Within PBEsol, cubic CuTa [Pm3̄m, no. 221] is found to have a bulk modulus of 206 GPa.

cubic AuCuPdSn [F4̄3m, no. 216] (under 5 GPa pressure) was studied in PBEsol, where its volume equals 16 Å³/atom.